DFT results

1. ScCu$_4$In (F-43m, No. 216), r2SCAN-relaxed structure: r2SCAN + Boltzmann transport with a constant mean free path (remark: not checked against measurements) three-axis-averaged transverse orbital Δρ/ρ(0) at Bℓ = 100 T nm (ℓ the mean free path) 3.1 %, three-axis-averaged transverse orbital Δρ/ρ(0) at Bℓ = 1000 T nm (ℓ the mean free path) 170 %, longitudinal orbital MR ratio [ρ(B) − ρ(0)]/ρ(0) at Bℓ = 100 T nm, three-axis mean 0.24 %, longitudinal orbital MR ratio [ρ(B) − ρ(0)]/ρ(0) at Bℓ = 1000 T nm, three-axis mean 3.6 %
2. two-atom system of uncharged Mn and Hg in free space, lowest-lying state found, measured from the free-atom dissociation limit: scalar-relativistic Hartree-Fock (remark: not checked against measurements) two-body interaction energy at 0.7 Å separation 767.8 eV, two-body interaction energy at 0.8 Å separation 449.5 eV, two-body interaction energy at 0.9 Å separation 276.7 eV, two-body interaction energy at 1 Å separation 177.6 eV, two-body interaction energy at 1.1 Å separation 118.5 eV, two-body interaction energy at 1.2 Å separation 82.11 eV
3. monoclinic As$_2$Se$_3$, Si-for-Se substitution, 4e site, 2-fold As coordination, ⟨d⟩ = 2.43 Å: DD-RSH-CAM (remark: a further charge may be stable) most positive thermodynamically stable charge state 2 e, lower limit of the stable charge states -2 e
4. adsorbate-free Ir(111) surface, ordered monolayer of the phosphonic acid C12H27O3P (R-PO(OH)2 → RPO3H* + ½ H2, R = dodecyl), surface density 4.49 molecules per nm², 2 in each cell: rev-vdW-DF2 (remark: this kind of calculation missed its lab check; such tilts were far too large) average cant angle of the tails, measured from the surface normal 41 deg
5. (11-20)-plane 180° domain wall of wz-Al$_{0.667}$Mg$_{0.167}$Ti$_{0.167}$N, a-plane (armchair) inversion domain boundary, one random occupation of 240 lattice sites: r2SCAN+rVV10 average aluminum bond length within a domain 1.900 Å, average magnesium bond length within a domain 2.051 Å, average titanium bond length within a domain 1.924 Å, mean bond length of Al at the wall 1.895 Å, mean bond length of Mg at the wall 2.044 Å, mean bond length of Ti at the wall 1.924 Å
6. rhenium cluster containing 4 atoms, supported on tungsten(110), not reacted with the substrate: r2SCAN+rVV10 (remark: this method missed its lab check) energy of the heaped or upright form less the flat-lying form 2.57 eV
7. layered hexagonal AlN co-doped with 25 cat% Mg and 12.5 cat% Ta, held flat, epitaxially strained to the (0001) plane of the wurtzite phase at -2% biaxial strain, single Al$_{30}$Mg$_{12}$Ta$_6$N$_{48}$ SQS: PBEsol (remark: not checked against measurements) unit-cell dimension a 3.162 Å, c-axis length 4.567 Å
8. non-crystalline Si$_3$N$_4$ with 4.3 surface NH$_2$ and 4.3 surface NH per square nanometer, bis(cyclopentadienyl)dimethylhafnium adsorbed on a full inhibitor layer of acetylacetone (enol) (bound by Hacac + NH2* → C5H7O2* + NH3; 3.4 per nm²), A = 1.16 nm², P = 10 Pa: transition-state theory on rev-vdW-DF2//r2SCAN+rVV10 (remark: not checked against measurements; one patch of a glass that a learned potential made; the slab has a lower form; with estimated vibrations) log10 of the equilibrium fractional coverage by the intact molecule at 250 °C, ignoring reactions -8.4
9. amorphous solid Ti$_{72}$Si$_{18}$N$_{10}$, from a melt-quench simulation: r2SCAN on PBEsol geometries (remark: a learned potential made the glass) Ti share of the Fermi-level PDOS (approx.) 98 %, Si share of the Fermi-level PDOS (approx.) 1 %, N share of the Fermi-level PDOS (approx.) 0.0 %
10. two-atom system of uncharged Al and Se in free space, unrestricted formalism, lowest electronic state obtained: scalar-relativistic LDA (remark: unlike r2SCAN's) number of unpaired electrons (n$_α$ − n$_β$) at r = 0.3 Å 1, number of unpaired electrons (n$_α$ − n$_β$) at r = 0.35 Å 1
11. hydroxylated m-ZrO$_2$(-111) slab carrying 4.5 bridging OH per nm², reaction [C6H5N]H* + HfCl4 → [C6H5N]HfCl3* + HCl at a full inhibitor layer of aniline (bound by aniline + OH* → C6H6N* + H2O; 2.3 per nm²), A = 1.33 nm², P = 10 Pa: transition-state theory on optB88-vdW//r2SCAN+rVV10 (remark: not checked against measurements; a higher saddle may lie on the way; from a constrained structure, not a true saddle; the true top may be higher; with estimated vibrations) base-10 logarithm of the per-site net rate in s⁻¹ at 150 °C, assuming no competing reactions -0.1, base-10 logarithm of the per-site net rate in s⁻¹ at 250 °C, assuming no competing reactions 2.1, base-10 logarithm of the per-site net rate in s⁻¹ at 350 °C, assuming no competing reactions 1.9
12. gaseous Si2H6⁺, doublet, cation of: disilane: ωB97X-D3(BJ) Hirshfeld charge on the central silicon 0.50 e, stockholder (Hirshfeld) charge on each H atom attached solely to the central Si 0.00 e, Hirshfeld (stockholder) charge q on the silyl ligand 0.50 e, Hirshfeld spin population on the central Si atom 0.42, Hirshfeld spin population ρ$_{spin}$ of each single-atom H substituent on the central Si 0.03, Hirshfeld spin population of the silyl group 0.50
13. gas-phase reaction [Y(OEt)3]2 → 2 Y(OEt)3: PBE0-D3(BJ) (remark: not checked against measurements) enthalpy of dissociation at 298 K 265.5 kJ mol⁻¹, reaction entropy ΔS$_r$ (298 K, 1 bar) 265 J/(mol K)
14. clean TiN(100) surface, reaction Ru(dmbd)(CO)3 → RuC9H10O3* (in which its C bonds to the surface's N; Ru(dmbd)(CO)3 = tricarbonyl(2,3-dimethylbutadiene)ruthenium), 1.16 nm² periodic slab model: r2SCAN+rVV10 partial charge of the reacting N atom at the transition state from Bader analysis -1.56 e, partial charge of the reacting C atom at the transition state from Bader analysis 0.49 e
15. the reaction Al(CH3)2F* → Al(CH3)F* + CH3* on Al/Rh-terminated RhAl(110): rev-vdW-DF2 (remark: this method missed its lab check) energy barrier for the surface reaction from the adsorbed initial state 0.02 eV, saddle-point energy with respect to the gaseous reactant -1.69 eV
16. wurtzite-structure AlN containing 16.7 at.% zinc and 16.7 at.% hafnium relative to total cations, (0001) monodomain film, in-plane biaxial strain -1%, a single quasi-random Al$_{32}$Zn$_8$Hf$_8$N$_{48}$ configuration: PBEsol (remark: the same calculation in r2SCAN+rVV10 missed its lab check) d$_{33}$,f along the film normal 7.30 pm/V
17. monoclinic HfO2 (P21/c), Al migration by the interstitial mechanism, path: the lowest for long-range travel within one plane, charge +3: r2SCAN (remark: not checked against measurements) diffusion barrier at -1.5% volume change under isotropic (hydrostatic) strain 2.372 eV, diffusion barrier at +1.5% volume change under isotropic (hydrostatic) strain 2.366 eV, activation energy for migration under -2% biaxial strain in the (001) plane 2.532 eV, activation energy for migration under +2% biaxial strain in the (001) plane 2.166 eV, hopping barrier at ε = -1% under uniaxial stress σ ∥ [100] 2.306 eV, hopping barrier at ε = +1% under uniaxial stress σ ∥ [100] 2.451 eV
18. additional B atom in a-MoN, in one cell, at the highest saddle of the easiest endless path, with nearby atoms N 1.43, N 1.45, Mo 2.09, Mo 2.31, Mo 2.40, Mo 2.45, Mo 2.61 Å away: r2SCAN (remark: a learned potential made the glass) imaginary vibrational frequency of B in the fixed host (lowest of three modes) 267 cm⁻¹, B local vibrational mode (LVM) frequency (middle of three, fixed host) 669 cm⁻¹, wavenumber of the highest of three localised boron modes in a rigid host 1100 cm⁻¹
19. Si(110) surface with all other sites capped by H, cell's unreacted Si-H bonds (8, held in place) around the step AsH3(g) → AsH2* + H* (at two bonded surface atoms (bare Si and bare Si)), slab model with a cell area of 1.3 nm²: PBEsol Born charges (remark: not checked against measurements; the product may have lower forms; rough, from few k-points) combined infrared band strength of their stretches following the step, for polarisation normal to the surface 50 km/mol
20. CoSi$_2$ (Fm-3m, No. 225), dissolved Ag, element-rich limits at μ$_i$ = μ$_i$(pure element) or where a vacancy formation energy reaches zero, other compounds neglected: RPBE on r2SCAN geometries (remark: not checked against measurements; this route is in doubt) Q$_{int}$ (equilibrium, Co-rich, from the most stable site) 3.01 eV, Q$_{int}$ (equilibrium, Si-rich, from the most stable site) 3.28 eV
21. Li2BaMg2Si2 (R-3m), r2SCAN structure: PBEsol (remark: it has a gap, or nearly one, in some functional, so may be no metal) ballistic conductance per unit area across the (0001) plane 0.0802 ×10¹⁵ S/m², ballistic conductance per unit area across the (10-10) plane 0.0851 ×10¹⁵ S/m², ballistic conductance per unit area across the (11-20) plane 0.0855 ×10¹⁵ S/m², ballistic conductance per unit area across the (10-11) plane 0.0851 ×10¹⁵ S/m²
22. gas-phase reaction GeCl2(NH2Me) → GeCl2 + MeNH2: PBE0-D3(BJ) (remark: not checked against measurements) BDE at 298 K 106.2 kJ mol⁻¹, reaction entropy ΔS$_r$ (298 K, 1 bar) 152 J/(mol K)
23. gas-phase dissociation Ni(CO)3(NMe3) → Ni(CO)2(NMe3) + CO: PBE0-D3(BJ)//ωB97X-D3(BJ) (remark: not checked against measurements) bond dissociation energy D_0 1.16 eV
24. hcp Co, Pt on a lattice site: RPBE (remark: this method missed its lab check) algebraically smallest eigenvalue of P$_{ij}$, the elastic dipole tensor (positive if the crystal expands) 6.6 eV, intermediate principal elastic dipole component (sign convention: positive = expansive) 7.7 eV, highest principal component of the elastic dipole tensor, P$_{max}$ (positive for expansion of the host) 7.7 eV
25. nitrogen substituting for oxygen in amorphous indium gallium zinc oxide (In:Ga:Zn = 4:1:1), O site, original bond lengths Ga–O 1.98 Å, Zn–O 2.05 Å, In–O 2.11 and 2.21 Å, E$_F$ at the CBM, referenced to ½N$_2$ and ½O$_2$: HSE06 (remark: a learned potential made the glass; not checked against measurements, and a related check on crystals missed; one site in one model; may include the glass's own relaxation; includes a lasting rearrangement of the glass) formation energy at charge +1 5.06 eV
26. the reaction H2O* + I* → HI* + OH* on Ru(0001): harmonic transition-state theory on r2SCAN+rVV10//rev-vdW-DF2 (remark: the same calculation in rev-vdW-DF2 missed its lab check on barriers) 200 °C forward rate constant per site at unit coverages, log10(k/s⁻¹) -7.2, 300 °C forward rate constant per site at unit coverages, log10(k/s⁻¹) -3.8, 400 °C forward rate constant per site at unit coverages, log10(k/s⁻¹) -1.4, log10 k$_b$ (s⁻¹ per site, unit coverages) at 300 °C 13.0
27. monoclinic P21/c HfO$_2$ doped with 6.25% Sn on the cation sites, epitaxially strained to the (001) plane of the polar phase at -2% biaxial strain, in its own lowest-energy orientation, single Hf$_{30}$Sn$_2$O$_{64}$ SQS: PBEsol (remark: not checked against measurements) pseudocubic lattice parameter, shortest axis 4.917 Å, b$_{pc}$ (a$_{pc}$ ≤ b$_{pc}$ ≤ c$_{pc}$) 5.129 Å, longest pseudocubic lattice parameter 5.349 Å
28. amorphous Ta$_2$O$_5$ with 4.7 OH/nm², reaction O-H* + MoCl5 → O-MoCl4* + HCl at a full inhibitor layer of (dimethylamino)trimethylsilane (bound by SiMe3(NMe2) + H* → SiC3H9* + C2H7N; 3.9 per nm²), A = 1.27 nm², P = 10 Pa: transition-state theory on HSE06-D3(BJ)//r2SCAN+rVV10 (remark: not checked against measurements; a surface atom is drawn up, over an unknown barrier; from a constrained structure, not a true saddle; one patch of a glass that a learned potential made; the final products' energy is unknown; the slab has a lower form; with estimated vibrations) base-10 logarithm of the per-site net rate in s⁻¹ at 250 °C, assuming no competing reactions -36.0, base-10 logarithm of the per-site net rate in s⁻¹ at 400 °C, assuming no competing reactions -28.0, base-10 logarithm of the per-site net rate in s⁻¹ at 550 °C, assuming no competing reactions -23.0
29. bare C54-TiSi2(001), surface Ti atom (bonded to 6 Si, and to N of the adsorbate; 0.1 Å below the adsorbate-free surface's top heavy atom) beside reacted NO (split into N (on Si and Ti) and O (on Si and Ti)), coverage 0.64 per nm²: r2SCAN ΔSCF on r2SCAN+rVV10 geometries (remark: its lab check passed, but had no case like this; the thin slab distorts; the surface is metastable, as it has a lower form; its calibration, in a metal, may not carry over; other products may be lower) Ti 2p3/2 BE (vs. E$_F$, one-point calibration to experiment) 453.91 eV
30. bilayer H-MoTe$_2$ at 0° twist with one layer sliding from the AbA BcB to the AbA CaC configuration, under -2% biaxial strain, stacking listed bottom to top, anions in uppercase: LDA (remark: not checked against measurements) E$_{DW}$ (shear wall, FK model) 1.073 eV/nm, Frenkel-Kontorova tensile soliton energy 1.693 eV/nm, tensile domain-wall width w from the Frenkel-Kontorova (FK) model 5.44 nm
31. gas-phase reaction SnEtCl3 → SnEtCl2 + Cl: a collision-limit estimate on r2SCAN-D4//PBE0-D3(BJ) (remark: not checked against measurements) upper bound on log10(k∞/s⁻¹) at 200 °C -22.4, upper bound on log10(k∞/s⁻¹) at 300 °C -15.5, upper bound on log10(k∞/s⁻¹) at 400 °C -10.7
32. amorphous phase of In-Ga-Zn-O with 2:1:1 cation stoichiometry, O atom (bonded to 2 In and 1 Ga; 3.53 Å from the defect) at interstitial H (charge -1; as a hydroxyl; nearest metals Ga at 2.4 Å, Zn at 2.5 Å, In at 2.6 Å, Zn at 2.7 Å and Ga at 3.1 Å): r2SCAN (remark: not checked against measurements; a learned potential made the glass; metals trap two of the electrons, and in HSE06 such forms are almost never as stable as charge +1; includes a lasting rearrangement of the glass; without the cell's charged background, about 0.2 eV higher per unit of positive charge; with the core hole its sign may differ) initial-state ΔBE(O 1s) vs. the O mean in the defect-free film -0.24 eV, defect-induced initial-state shift in the O 1s binding energy of the same atom 0.05 eV